| Formula | Space group | Method | Remark | Mixing energy relative to SnGeF4 and PbGeF4 in the P21 structure [meV/atom] |
|---|---|---|---|---|
| SnPbGe2F8 | P1 | LDA | doubtful: it relaxed to a cell whose proportions differ from the given one's by over 8% | 0.909 |